## neutral Cr atom interacting with a neutral La atom in vacuum, lowest state found, referenced to the free atoms
scalar-relativistic MP2 results
remark: not checked against measurements; far from CCSD(T), as second order isn't enough
interaction energy (1.3 Å apart): 32.30 eV
interaction energy (1.4 Å apart): 18.50 eV
interaction energy (1.5 Å apart): 8.620 eV

## an isolated pair of neutral Mg and Ca atoms, lowest electronic state found, relative to the separate atoms
scalar-relativistic r2SCAN results
remark: not checked against measurements
interaction energy (1.5 Å apart): 12.64 eV
interaction energy (1.6 Å apart): 9.423 eV
interaction energy (1.8 Å apart): 5.656 eV
interaction energy (2 Å apart): 3.656 eV
interaction energy (2.2 Å apart): 2.458 eV
interaction energy (2.4 Å apart): 1.486 eV

## neutral Kr atom interacting with a neutral Cs atom in vacuum, lowest state found, referenced to the free atoms
scalar-relativistic ωB97M-V results
remark: not checked against measurements
interaction energy (2.2 Å apart): 6.279 eV
interaction energy (2.4 Å apart): 3.382 eV
interaction energy (2.6 Å apart): 1.786 eV
interaction energy (2.8 Å apart): 0.923 eV
interaction energy (3 Å apart): 0.467 eV
interaction energy (3.25 Å apart): 0.196 eV

## neutral Ba atom interacting with a neutral Hg atom in vacuum, lowest state found, referenced to the free atoms
scalar-relativistic PBE0 results
remark: not checked against measurements
interaction energy (1.5 Å apart): 47.07 eV
interaction energy (1.6 Å apart): 32.63 eV
interaction energy (1.8 Å apart): 16.23 eV
interaction energy (2 Å apart): 8.438 eV
interaction energy (2.2 Å apart): 4.581 eV
interaction energy (2.4 Å apart): 2.506 eV

## an isolated pair of neutral Cu and Pb atoms, lowest electronic state found, relative to the separate atoms
scalar-relativistic PBE0 results
remark: not checked against measurements; lacks spin-orbit coupling, which matters here
interaction energy (1.6 Å apart): 12.00 eV
interaction energy (1.8 Å apart): 3.623 eV
interaction energy (2 Å apart): 0.081 eV
interaction energy (2.2 Å apart): -1.336 eV

## neutral Mn atom interacting with a neutral Sn atom in vacuum, lowest state found, referenced to the free atoms
scalar-relativistic LDA results
remark: not checked against measurements
interaction energy (0.3 Å apart): 7970.8 eV
interaction energy (0.35 Å apart): 5369.7 eV
interaction energy (0.4 Å apart): 3752.2 eV
interaction energy (0.45 Å apart): 2711.0 eV
interaction energy (0.5 Å apart): 1988.2 eV
interaction energy (0.6 Å apart): 1062.5 eV

## neutral He atom interacting with a neutral N atom in vacuum, lowest state found, referenced to the free atoms
scalar-relativistic r2SCAN results
remark: not checked against measurements
interaction energy (1.2 Å apart): 3.597 eV
interaction energy (1.3 Å apart): 3.238 eV
interaction energy (1.4 Å apart): 2.317 eV
interaction energy (1.5 Å apart): 1.647 eV
interaction energy (1.6 Å apart): 1.163 eV
interaction energy (1.8 Å apart): 0.571 eV

## an isolated pair of neutral H and Mo atoms, lowest electronic state found, relative to the separate atoms
scalar-relativistic MP2 results
remark: not checked against measurements
interaction energy (1.3 Å apart): -0.471 eV
interaction energy (1.4 Å apart): -1.380 eV

## an isolated pair of neutral Ne and In atoms, lowest electronic state found, relative to the separate atoms
scalar-relativistic r2SCAN results
remark: not checked against measurements
interaction energy (1.8 Å apart): 2.729 eV
interaction energy (2 Å apart): 1.270 eV
interaction energy (2.2 Å apart): 0.600 eV
interaction energy (2.4 Å apart): 0.279 eV
interaction energy (2.6 Å apart): 0.123 eV
interaction energy (2.8 Å apart): 0.048 eV

## neutral Fe atom interacting with a neutral I atom in vacuum, lowest state found, referenced to the free atoms
scalar-relativistic CCSD(T) results
remark: not checked against measurements; less sure, as one determinant describes the pair poorly
interaction energy (1.2 Å apart): 69.63 eV
interaction energy (2.2 Å apart): -1.546 eV

## an isolated pair of neutral He and Zn atoms, lowest electronic state found, relative to the separate atoms
scalar-relativistic CCSD(T) results
remark: not checked against measurements
interaction energy (0.25 Å apart): 791.3 eV
interaction energy (0.3 Å apart): 511.2 eV
interaction energy (0.35 Å apart): 345.7 eV
interaction energy (0.4 Å apart): 243.7 eV
interaction energy (0.45 Å apart): 178.1 eV
interaction energy (0.5 Å apart): 134.0 eV

## neutral B atom interacting with a neutral Ne atom in vacuum, lowest state found, referenced to the free atoms
scalar-relativistic CCSD(T) results
remark: not checked against measurements
interaction energy (0.05 Å apart): 10371.8 eV
interaction energy (0.07 Å apart): 6650.6 eV
interaction energy (0.1 Å apart): 3994.2 eV
interaction energy (0.125 Å apart): 2816.4 eV
interaction energy (0.15 Å apart): 2070.7 eV
interaction energy (0.2 Å apart): 1223.5 eV

## neutral Cu atom interacting with a neutral In atom in vacuum, lowest state found, referenced to the free atoms
scalar-relativistic LDA results
remark: not checked against measurements
interaction energy (2.2 Å apart): -2.641 eV

## neutral Ar atom interacting with a neutral Ta atom in vacuum, lowest state found, referenced to the free atoms
scalar-relativistic Hartree-Fock results
remark: not checked against measurements; lacks spin-orbit coupling, which matters here
interaction energy (1 Å apart): 148.7 eV
interaction energy (1.1 Å apart): 99.43 eV
interaction energy (1.2 Å apart): 67.49 eV
interaction energy (1.3 Å apart): 46.47 eV
interaction energy (1.4 Å apart): 32.39 eV
interaction energy (1.5 Å apart): 22.72 eV

## neutral Rh atom interacting with a neutral I atom in vacuum, lowest state found, referenced to the free atoms
scalar-relativistic PBE0 results
remark: not checked against measurements
interaction energy (0.8 Å apart): 660.2 eV
interaction energy (0.9 Å apart): 416.3 eV
interaction energy (1 Å apart): 268.5 eV
interaction energy (1.1 Å apart): 173.0 eV
interaction energy (1.2 Å apart): 111.0 eV
interaction energy (1.3 Å apart): 71.23 eV

## neutral I atom interacting with a neutral W atom in vacuum, lowest state found, referenced to the free atoms
scalar-relativistic Hartree-Fock results
remark: not checked against measurements; lacks spin-orbit coupling, which matters here
interaction energy (1.2 Å apart): 141.8 eV
interaction energy (1.3 Å apart): 97.16 eV
interaction energy (1.4 Å apart): 65.87 eV
interaction energy (1.5 Å apart): 44.63 eV
interaction energy (1.6 Å apart): 29.97 eV
interaction energy (1.8 Å apart): 12.72 eV